r2SCAN with half a core hole gives an O atom (neighbours Ga at 1.86 Å (which has 4 O), Ga at 1.88 Å (4 O), In at 2.16 Å (5 O)) in low-density a-InGaZnO$_{4}$ model with ρ = 4.75 g·cm⁻³ (pristine, quenched model 2, 1 eV broadening, energies calibrated against the measured ZnO peak) (remark: not checked against measurements; a learned potential made the glass) an oxygen K-edge photoabsorption cross section at peak 1 of 2 of 1.36 Mb and an O K-edge XANES peak height (absolute cross section, 2nd of 2 peaks) of 1.15 Mb.